Calculated properties

With PET-MAD-S 1.6 (machine-learned potential), we obtain for TaMoS4 [Pmmn] (remark: doubtful: it includes the strain energy of another functional's geometry) a heat of formation of -1.1 eV/atom. Calculations on SrPbGe2O6 [P4/mmm] with PBE (remark: doubtful: it includes the strain energy of another functional's geometry) yield a heat of formation of -1.7 eV/atom. Calculations on Cs4SnTe2S2 [Cmm2] with PBEsol yield a heat of formation of -0.9 eV/atom. Calculations on W2Re2S4TeSe3 [Pm] with r2SCAN+rVV10 (remark: doubtful: it includes the strain energy of another functional's geometry) yield a heat of formation of -0.5 eV/atom. With PBE, we obtain for Sn2CGe [R3m] a heat of formation of 0.6 eV/atom. Calculations on MoRe [R-3m] with PBE yield a heat of formation of 0.2 eV/atom. With PBE, we obtain for t-hafnium oxide a heat of formation of -3.5 eV/atom. When HfO2 (phase not stated) is measured, the formation enthalpy is -1094 kJ/mol. Calculations on a two-dimensional (2D) nanosheet of HfZrTiSe6 [R3] (1L) with rev-vdW-DF2 (remark: doubtful: it includes the strain energy of another functional's geometry) yield a heat of formation of -1.2 eV/atom.